Calculated properties

gaseous BMe2(AsH3), name: (arsine)dimethylboron / binary-encounter-Bethe (BEB) theory on Hartree-Fock orbitals with an ωB97M-V threshold (remark: not checked against measurements) / electron-impact ionisation rate coefficient for Maxwellian electrons at kT = 2 eV: 1.7e-15 m³/s / electron-impact ionisation rate coefficient for Maxwellian electrons at kT = 3 eV: 6.9e-15 m³/s / electron-impact ionisation rate coefficient for Maxwellian electrons at kT = 5 eV: 2.8e-14 m³/s / electron-impact ionisation rate coefficient for Maxwellian electrons at kT = 10 eV: 1.1e-13 m³/s
methylated amorphous SiO2 (a model of SiOCH), with 2.8 Si-CH3 and 1.4 OH per nm², reaction O-H* + Ru(acac)3 → O-Ru(acac)2* + Hacac (Ru(acac)3 = tris(acetylacetonato)ruthenium) at a full inhibitor layer of (dimethylamino)trimethylsilane (bound by SiMe3(NMe2) + H* → SiC3H9* + C2H7N; 0.7 per nm²), 1.45 nm² cell / r²SCAN+rVV10 (remark: not checked against measurements; an unconfirmed saddle; one patch of a glass that a learned potential made; the slab may have a lower form) / apparent barrier (transition state vs. separated reactants): 0.69 eV
amorphous In-Ga-Zn oxide (In:Ga:Zn = 1:1:2), Zn atom (bonded to 4 O at 1.91 to 2.03 Å), defect-free, quenched sample 5 / HSE06 on r²SCAN geometries (remark: such values missed their lab check; a learned potential made the glass) / electric quadrupole interaction constant C_Q(⁶⁷Zn): 18.3 MHz
Ru [P6_3/mmc, no. 194], under hydrostatic tension / RPBE (remark: not checked against measurements; in r2SCAN an instability sets in before the peak) / ideal hydrostatic tensile strength (first maximum of the true stress): 42.4 GPa / average engineering linear strain at the stress maximum: 14 %
gas-phase dissociative electron attachment e⁻ + MoCl3(OMe) → MoCl3⁻ + OCH3 / B2GP-PLYP-D3(BJ)//ωB97X-D3(BJ) (remark: not checked against measurements) / thermodynamic threshold (T = 0 K): 1.04 eV
aqueous reaction H3PO4 + H6O5Si3 (SMILES O[Si]1(O)O[SiH2]O[SiH2]O1) → Si(OH)2(OP(O)(OH)2)(OSiH2OSiH2OH), pure water as a continuum only, non-dissociated solutes at 1 mol/L / PBE0-D3(BJ)/SMD//B3LYP-D4 (remark: checked against only a few measurements) / free energy of reaction ΔGr (T = 25 °C): 8.9 kJ/mol
aqueous cleavage of the Si-O bond of Si(OSiH3)2(SiH3)-OSiH3 (a cluster model of silicon's native oxide) by HF2⁻, 3 extra explicit H2O, [etchant] = 1 M, associative pathway / PBE0-D3(BJ)/SMD//B3LYP-D4 (remark: this method missed its lab check; the change with temperature is unreliable) / log10 of the Eyring rate constant per bond (s⁻¹) at 80 °C and 1 M etchant: 2.1
electron-impact dissociative attachment of POBr3 gas forming PBr3 and O⁻ / ωB97M-V//ωB97X-D3(BJ) (remark: not checked against measurements) / thermodynamic threshold (T = 0 K): 3.57 eV